Calculated properties

1. Ga8P2As4BiSb in I-42m: GFN1-xTB (tight binding) bulk modulus 55 GPa
2. Li4OsH6 in R-3c, No. 167, Co replacing Os (CoOs), on 1 of 4 sublattice sites: DFT (r2SCAN) (remark: doubtful) lattice constant a 8.102 Å, lattice constant c 9.924 Å, change in volume per atom -3.925 %
3. LiSnS2 in R-3m, (10-10) surface, 4.3 Å film: TASK (remark: doubtful: a label or description may not fit the structure that was computed) electron affinity 4.15 eV
4. Sr3SbO6 in R-3, Ta substituting for Sr (site 1 of 2), 1 in 12: TM (remark: doubtful: it includes the strain energy of another functional's geometry) substitution energy -7.17 eV
5. NbWO4 in I4_1md, No. 109, neutral Nb-site vacancy (VNb), cell size N_atoms = 36: DFT (r2SCAN) density of states within about 0.4 eV of the Fermi level 0.306 states/eV per atom
6. Ca2MgCu4 in I4/mcm, No. 140: DFT-PBEsol volume 20.0 Å³/atom
7. SrPd3Si in P4/nmm, No. 129: DFT (r2SCAN) density of states within about 0.4 eV of the Fermi level 0.378 states/eV per atom
8. RuSbP in Pmn2_1, No. 31: DFT-PBEsol formation energy -0.42 eV/atom
9. fcc Cu, substitutional As (AsCu), on 1 of 27 sublattice sites: hybrid DFT (HSE06) (remark: doubtful: it includes the strain energy of another functional's geometry) substitution energy -0.03 eV
10. SrBaCdPbTe4 in P-1, No. 2: hybrid DFT (HSE06) theoretical band gap 0.85 eV
11. Sr2CdSb2 in Cmc21, (100) surface, 4.7 Å film: HISS ionization energy 4.29 eV
12. (110)-oriented Zr4AuAg surface in P4/mmm, No. 123, thickness t = 9.2 Å: DFT (r2SCAN) density of states within about 0.2 eV of the Fermi level 1.343 states/eV per atom
13. Ga8Te3SeS4 in P1, No. 1: HSE06+D3(BJ) theoretical widest gap near the Fermi level 1.708 eV, theoretical gap between filled and empty levels 1.708 eV
14. (010)-oriented Ca2ScOsO6 surface in P2_1/c, No. 14, thickness t = 11.2 Å: r2SCAN+D3(BJ)-ATM (remark: not the ground state; doubtful: it includes the strain energy of another functional's geometry) surface energy 1.74 J/m2
15. HfTi3Al2 in P-3m1, No. 164: SOGGA elastic constant C33 223.8 GPa, elastic constant C44 74.02 GPa, Poisson's ratio (Hill average) 0.250
16. NbMoS2Se2 in Pm: DFT (LDA) density of states within about 0.4 eV of the Fermi level 0.383 states/eV per atom